compound, symmetry, method, orientationally averaged effective hole mass (harmonic average) [m₀]
Zn5SeTe4, "R3m, No. 160", WC, 0.197